Calculated properties

* SnAlTa (Imma): DFT-r2SCAN (remark: doubtful: the cell and its end members may not have kept one structure) energy of mixing from TaSn2 and TaAl2 in the I4/mcm structure 22.79 meV/atom